First-principles data

| formula | symmetry | system | theory | remark | result |
|---|---|---|---|---|---|
| CsRb2P | Fm-3m, no. 225 | using the CsRb2As cell parameters | SG4 | without LO-TO splitting | highest Γ-point phonon frequency 92 cm^-1 |
| Y2O2BrI | P4mm | - | DFT (LDA) | - | calculated Eg 3.35 eV |
| Cs4BiSb3N4 | Cm | - | DFT (PBEsol) | - | speed of sound (longitudinal, polycrystalline) 2.041 km s⁻¹; transverse sound velocity vt of the polycrystalline aggregate 1.133 km s⁻¹; Debye temperature (elastic) 114.1 K |
| KLaTi2O6 | Imm2, no. 44 | - | DFT (r2SCAN) | doubtful | directionally averaged hole effective mass (harmonic mean) 2.366 mₑ |
| In2Al2P3As | P-4m2, no. 115 | - | DFT (r2SCAN) | - | V/N 23.6 Å³/atom |
| Sn3Si2Ge | Imm2, no. 44 | (001) biaxial strain, ε = -0.5% | DFT (PBEsol) | without LO-TO splitting | highest Γ-point phonon frequency 382 cm^-1 |
| KNa2SbO4 | I-42m, no. 121 | - | r2SCAN+D3(BJ) | - | calculated minimum direct band gap 3.444 eV |
| HfZrMoIr | F-43m, no. 216 | - | PET-OMat-S (machine-learned potential) | - | bulk modulus B0 184 GPa |
| Bi2PS | R-3m | - | hybrid DFT (HSE06) | - | V/N 24.6 Å³/atom |
| WPtCd | P4/nmm | +3% biaxial strain in the (001) plane | DFT (r2SCAN) | without LO-TO splitting | highest Γ-point phonon frequency 202 cm^-1 |
| Sc7InO12 | Pm, no. 6 | - | r2SCAN+D3(BJ)-ATM | doubtful: it includes the strain energy of another functional's geometry | formation energy from the elements -3.50 eV per atom |
| ZrTe2 | P21/m, no. 11 | - | DFT (r2SCAN) | - | Debye temperature (elastic) 207.5 K |